Simulation summary

According to rev-vdW-DF2, Ta(CH$_{3}$)$_{3}$Cl$_{2}$ on the Al-terminated (110) surface of Al$_{3}$Ta precovered with 17.9 Ta/nm² (1.4 nm² cell) (remark: this method missed its lab check on clean surfaces; it may split as it lands; it binds differently on the clean surface) has a change in adsorbate binding energy from the clean surface (positive = weakened, negative = strengthened) of -4.94 eV.
At the HSE06 + transition-state theory with a kT/h prefactor level, a germanium dangling bond with two Si back-bonds and one Ge back-bond near the SiO$_{2}$/Si$_{0.25}$Ge$_{0.75}$(001) interface, Si$_{0.25}$Ge$_{0.75}$ relaxed (1.4 Å into the Si0.25Ge0.75 from interface 1, total charge 0, reaction: Ge• + HCl → Ge-Cl + H) (remark: one path at one site in one model; the released atom ends up bonded, not free; not checked against measurements) shows an order of magnitude, log10(k/s⁻¹), of the forward rate with zero-point vibrational energy correction at 125 °C of 3.4, an order of magnitude, log10(k/s⁻¹), of the forward rate with zero-point vibrational energy correction at 400 °C of 7.5, a zero-point-corrected log10 of the reverse reaction rate in s⁻¹ at 125 °C of 0.8 and a zero-point-corrected log10 of the reverse reaction rate in s⁻¹ at 400 °C of 6.0.
According to r²SCAN + T-matrix and Boltzmann transport, magnesium at an interstitial site in rhombohedral ZnInGaO$_{4}$ [R3m, rhombohedral] (ordered model, charge +2, no free-carrier scattering, 1e20 defects/cm³) (remark: this method missed its lab check on dopants that give free carriers; the defect's scattering is probably a little low; the real, disordered material conducts heat much less well) has a lattice thermal conductivity along the c axis at room temperature of 14.6 W/m·K.
At the r²SCAN+rVV10 on rescaled rev-vdW-DF2 geometries level, the TiSi(210) slab with one Mo atom substituted at the Ti site 0.4 Å below its Si/Ti-terminated surface (axes b < c < a) (remark: the same calculation in rev-vdW-DF2 missed its lab check on pure metals) shows a substitution energy E$_{sub}$ (Mo on the Ti site, elemental solid reference states) of 0.77 eV and an E$_{segr}$ from a like site at 5.1 Å depth to this site (negative if exothermic) of -0.19 eV.
According to rev-vdW-DF2, CH3CH2O adsorbed on Ru(0001) precovered with 9.8 CO per nm² (1.02 nm² cell) has a Bader charge on the adsorbate (net) of -0.31 e, an adsorption-induced work function shift Δφ of -0.57 eV and a harmonic ν$_{max}$ of the adsorbate of 3085 1/cm.
At the PBEsol on HSE06 geometries level, interstitial H (charge -1; 6.8 Å into the 4H-SiC from the interface; nearest its centre are H at 0.0 Å, Si at 1.8 Å and Si at 1.8 Å) in a stack of nitrided SiO$_{2}$/4H-SiC(11-20) (remark: atoms' shifts narrowly missed their lab check; one small model of the interface) shows an initial-state contribution to the defect-induced Si 2p binding-energy shift ΔE$_{B}$, averaged over 4 atoms at a distance of 1.8 Å from the defect center of -0.46 eV, an initial-state contribution to the defect-induced C 1s binding-energy shift ΔE$_{B}$, averaged over 6 atoms at a distance of 2.2 Å from the defect center of -0.56 eV and an initial-state contribution to the defect-induced Si 2p binding-energy shift ΔE$_{B}$, averaged over 6 atoms at a distance of 3.6 Å from the defect center of -0.41 eV.
At the r²SCAN+rVV10 level, monoclinic (P21/c) ZrO2 with Sn on 6.25% of the cation sites (clamped to the polar phase's (001) plane at -2% biaxial strain, in its own lowest orientation, one quasi-random Zr30Sn2O64 cell) (remark: not checked against measurements) shows a one third of the trace of the static dielectric tensor at fixed strain of 18.7, a zero-frequency out-of-plane permittivity, strain-clamped, with the long axis along the film normal and an in-plane twofold axis of 16.0, a mean optical dielectric constant of 4.89, a minimum principal value of the static relative permittivity tensor at fixed strain of 15.7, a median principal value of the static relative permittivity tensor, constant strain of 19.7 and an ε$_{max}$^S (static, largest principal value) of 20.8.
At the r²SCAN+rVV10 level, the etch step *Zn + *OH + HI(g) → *Zn-I + H2O(g) (HI turning OH into H2O) on hydroxylated wz-ZnO(0001) with 5.6 bridging OH per nm² (1.08 nm² cell) (remark: the polar slab has an unscreened field) shows a ΔE$_{ZPE}$ (separated reactants → separated products) of 0.11 eV.
At the HSE06 on r²SCAN geometries level, the Ga vacancy at the As core of the Lomer edge dislocation in GaAs [F-43m] (Burgers vector 1/2⟨110⟩, line along ⟨110⟩, glide plane (001), core structure: 5/7 ring, one defect per 16.0 Å of line) (remark: not checked against measurements; includes the potential of a charged line, which depends on the cell; the crystal between the cell's cores is strongly sheared) shows a (-1/-3) transition level above the bulk valence band maximum for the defect at the dislocation core of 0.66 eV.
At the RPBE level, an O vacancy near the interface of monoclinic HfO2(001) on amorphous SiO2 (0.8 Å into the monoclinic HfO2 from interface 2, total charge 0, reaction: among the atoms of the O vacancy + H2, a step that forms Hf-H) (remark: one path at one site in one model; the start was held apart, and is no minimum; not checked against measurements) shows a reaction energy of -1.70 eV.
At the binary-encounter-Bethe (BEB) theory on G0W0 levels//ωB97X-D3(BJ) level, gaseous TeMe(vinyl) (name: methyl(vinyl)tellurium) (remark: this method missed its lab check) shows a σ$_{max}$ (total electron-impact ionization) of 14.3 Å².
At the PBE0-D3(BJ)/SMD//B3LYP-D4 level, the HF-assisted hydrolysis of the Si–Cl bond in SiCl$_{2}$(OH)-Cl in aqueous solution (3 further explicit waters, etchant at 1 mol/L, associative path) (remark: this method missed its lab check) shows a reactant-complex free energy at 25 °C, referenced to the free reactants of 11.1 kJ mol⁻¹.
At the LAK with a full core hole on r²SCAN geometries level, an O atom (of a hydroxyl; neighbours In at 2.24 Å (which has 6 O), In at 2.40 Å (6 O), In at 2.47 Å (6 O); H at 0.977 Å; 0.98 Å from the defect) at interstitial H (charge +1; as a hydroxyl; nearest metals In at 2.4 Å, In at 2.6 Å, In at 2.6 Å, In at 2.8 Å and In at 2.9 Å) in amorphous In-Ga mixed oxide with a molar In-to-Ga ratio of 3:1 (1 eV broadening, energy scale calibrated to ZnO's measured peak) (remark: not checked against measurements; a learned potential made the glass) shows an absolute height of the 1st of 4 peaks in the oxygen K-edge absorption spectrum of 0.95 Mb, a cross section at the 2nd of 4 maxima in the O K-edge NEXAFS of 1.07 Mb, an O K-edge absorption cross section at the 3rd of 4 peaks of 0.70 Mb and a maximum cross-section of the 4th of 4 peaks in the O K-edge absorption spectrum of 0.35 Mb.
At the r²SCAN level, Zn_Hf near the a-HfO$_{2}$/a-In$_{3}$GaZn$_{2}$O$_{8}$ interface (0.9 Å into the amorphous HfO2 from interface 2, at a site bonded to 8 O) (remark: one site in one model; shallow levels aren't counted; includes a wider rearrangement of the stack) shows an equilibrium charge state for E$_{F}$ = E$_{VBM}$ of a-In$_{3}$GaZn$_{2}$O$_{8}$ of 1 e and a defect charge state with the Fermi level at the conduction band edge of amorphous In$_{3}$GaZn$_{2}$O$_{8}$ of -2 e.
According to r²SCAN on HSE06 geometries, the magnesium–copper complex (Mg$_\text{Al}$–Cu$_\text{i}$) in α-Al$_{2}$O$_{3}$ [R-3c, rhombohedral] (charge +1, spin 1/2, about C1 symmetry, nucleus: O with 4 Al at 1.90 to 2.08 Å and 1 Cu at 2.09 Å, 2.09 Å from the atom with the most spin) has a C$_{Q}$(¹⁷O) of 2.02 MHz and a site spin magnetisation (Voronoi-cell integration) of -0.004 electrons.
At the r²SCAN+rVV10 level, the reaction Ga* + 3 F* + Si(CH3)3(OCH3)(g) → GaF2(OCH3)(g) + SiF(CH3)3(g) at the added Ga atom (originally bonded to 6 F) on GaF$_{3}$(01-12) with a single extra GaF$_{3}$ formula unit (2.01 nm² cell) (remark: this method missed its lab check on which materials etch) shows a ΔE$_{rxn}$ per atom removed (overall reaction) of 2.66 eV.
According to r²SCAN, an O atom (bonded to 3 In and 1 Zn; to 2 In and 1 Zn without the defect; 3.17 Å from the defect) at an O vacancy holding one H (charge -1; as H on metal; the missing O was bonded to 1 In, 2 Ga and 1 Zn; nearest metals Ga at 1.6 Å, Ga at 1.8 Å, Zn at 2.5 Å, In at 2.8 Å and Ga at 3.3 Å) in amorphous In-Ga-Zn oxide (In:Ga:Zn = 2:3:1) (remark: such values missed their lab check; a learned potential made the glass; metals trap two of the electrons, and in HSE06 such forms are almost never as stable as charge +1) has a C_Q (e²qQ/h) of ¹⁷O of 2.75 MHz and an asymmetry parameter of the nuclear quadrupole interaction of 0.84.
At the optB88-vdW on rev-vdW-DF2 geometries level, an ordered monolayer of the phosphonic acid C11H23O3P (R-PO(OH)2 → RPO3H* + H*, R = undec-10-enyl, H* on a surface anion) on bare (101)-oriented anatase TiO$_{2}$ substrate (3.45 molecules per nm², 2 per cell) (remark: this kind of calculation missed its lab check; such changes were mostly too negative) shows a work function change upon coating (vacuum level shift, no band bending) of -0.92 eV.
At the r²SCAN+rVV10//rev-vdW-DF2 level, AlH(N(CH3)2)2 adsorbed on Al-terminated D023-ZrAl3(110) (remark: the same calculation in rev-vdW-DF2 missed its lab check on binding energies) shows an adsorption free energy in the harmonic approximation at 200 °C and 10 Pa of -1.73 eV, an adsorption free energy in the harmonic approximation at 300 °C and 10 Pa of -1.42 eV and an adsorption free energy in the harmonic approximation at 400 °C and 10 Pa of -1.10 eV.
According to CCSD(T)//ωB97X-D3(BJ), the gas-phase formation of SiH$_{3}$OC(CH$_{3}$)(O) and HN(CH$_{3}$)$_{2}$ from SiH$_{3}$N(CH$_{3}$)$_{2}$ and CH$_{3}$C(O)OH by protonolysis has a heat of reaction ΔH at 298 K of -35.5 kJ mol⁻¹.
According to r²SCAN ΔSCF on r²SCAN+rVV10 geometries, a Zr atom (in C6H18N3Zr; bonded to 3 N, and to 2 O of the surface) of the adsorbed product of the step O-H* + Zr(NMe2)4 → O-Zr(NMe2)3* + HNMe2 on non-crystalline Ta$_{2}$O$_{5}$ carrying 4.7 OH per nm² of surface (coverage 0.79 per nm²) (remark: its lab check passed, but had no case like this; one small patch, and a learned potential made the glass; the surface is metastable, as it has a lower form; its calibration, in a metal, may not carry over; the product may have lower forms; less sure for a transition metal in a compound) has an E$_{B}$(Zr 3d5/2) (adsorbate-free surface E$_{vac}$ = 0, calibrated to one experimental line) of 185.32 eV.
At the r²SCAN with semicore states level, an O atom (bonded to 4 In at 2.10 to 2.61 Å) in amorphous In-Zn mixed oxide with a molar In-to-Zn ratio of 2:1 (defect-free, quenched sample 8) (remark: such values missed their lab check; a learned potential made the glass) shows a C_Q (e²qQ/h) of ¹⁷O of -1.84 MHz.
According to r²SCAN on HSE06 geometries, platinum on the gallium site in GaN (charge -1, spin 1, about C3v symmetry, nucleus: N with 3 Ga at 1.90 to 1.91 Å and 1 Pt at 2.18 Å, 2.18 Å from the atom with the most spin, mean of 3 alike) (remark: in a test radical the isotropic part was over 25% off the all-electron value) has a ¹⁴N Fermi contact hyperfine constant of 18.9 MHz and an axial part b of the ¹⁴N hyperfine interaction (A∥ = a$_{iso}$ + 2b) of 4.38 MHz.
At the HISS + one-dimensional multiphonon theory with HSE06 coupling level, hydrogen at an interstitial site in zircon (ZrSiO$_{4}$) (net spin 1 μB at charge 0 and 0 μB at charge -1, in a metastable form at charge 0) (remark: one charge is never the lowest (negative U); one vibration describes it poorly; such values missed their lab check badly, and real capture can be far faster) shows a direct NMP electron capture cross section, 300 K, charge state 0 of 3.7e-15 cm².
According to LDA on r²SCAN+rVV10 geometries, an unsupported (111) nanosheet comprising 6 cationic layers of orthorhombic Pca21-Hf$_{0.5}$Zr$_{0.5}$O$_{2}$ (polar axis c, Hf and Zr in alternate planes, with 1 × (OH⁻ added on the positive face and H⁺ added on the negative face), doped with 2 N for O and 1 O vacancy per 45 Å² cell, dopants in the middle layers) (remark: not checked against measurements) has an E$_{sol}$ (NH$_{3}$ in, H$_{2}$O out) of 2.998 eV per N.
According to HISS, interstitial oxygen in amorphous indium gallium zinc oxide (In:Ga:Zn = 1:3:6) (remark: a learned potential made the glass; not checked against measurements; it may sooner change its charge at most sites; a lower hop is often missed) has a standard deviation over sites of the lowest single-hop barrier (charge 0, the O-O bond passes to another pair of O) of 0.37 eV.
According to r²SCAN+rVV10, the band of the skeletal bend at CH bonded to two C and two Mo (mixed with the skeletal bend at C bonded to two C and two Mo; the higher in wavenumber of 2 such; one mode per cell) at the reacting site after the step C5H5* → C5H4* + H* (earlier: Cp is adsorbed alone) on clean Mo(110) (1.1 nm² cell) (remark: not checked against measurements; the product may have lower forms) has an infrared band strength per cell for out-of-plane polarisation of 0.3 km/mol.
At the r²SCAN level, a Zn atom (bonded to 4 O; 3.98 Å from the defect) at interstitial H (charge -1; as H on metal; nearest metals Zn at 1.7 Å, Zn at 1.7 Å, Zn at 2.8 Å, Zn at 3.1 Å and Ga at 3.2 Å) in amorphous Ga-Zn oxide (Ga:Zn = 1:1) (remark: not checked against measurements; a learned potential made the glass; usually not the lowest form at this charge; without the cell's charged background, about 0.2 eV higher per unit of positive charge; with the core hole its sign may differ) shows a Zn 1s BE shift (initial state only) vs. mean Zn BE of the defect-free film of 0.03 eV and a ΔE$_{B}$(Zn 1s, initial state) with respect to the same site in the defect-free cell of -0.01 eV.
According to r²SCAN+rVV10, the reaction Bi(CH3)3(g) → Bi(CH3)2* + CH3* (dissociative adsorption; Bi(CH3)2 goes to the Sb atom and CH3 to the Ga atom) at two bonded surface atoms (bare Ga and bare Sb) on GaSb(110) surface without adsorbates (1.58 nm² cell) (remark: not checked against measurements) has a pre-reaction adsorption energy, negative when bound of -0.86 eV and a reaction energy relative to the separated reactants of -1.52 eV.
At the PBEsol ΔSCF on r²SCAN+rVV10 geometries level, an N atom (bonded to 2 C and Ta; N-C 1.45 to 1.46 Å, N-Ta 2.04 Å; one of 2 alike) of intact adsorbed Ta(NMe2)5 on Ir(111) with a quarter monolayer of O adsorbed at fcc hollows in a (2×2) pattern (coverage 0.98 per nm²) (remark: not checked against measurements; at best metastable, as a reacted form is lower; the hole is probably overscreened in this small cell) shows a core-level N 1s binding-energy shift (relative to N bonded to 2 C and Ta in gaseous Ta(NMe2)5, which has several such atoms, after adding the adsorbate-free surface's work function) of 0.64 eV.
According to GGA-PBEsol, the (335) surface plane of cubic Co [Fm-3m, cubic] (unreconstructed, vicinal to (111)) (remark: not checked against measurements) has a work function Φ of 4.76 eV. In the lab, Co (fcc, Fm-3m) shows a work function of 5 eV.
At the HSE06-D3(BJ) on r²SCAN+rVV10 geometries level, free-standing graphene with a trivacancy (in a periodic sheet of 69 atoms) shows a total magnetic moment μ$_{tot}$ (spin contribution) of 1 μ_B.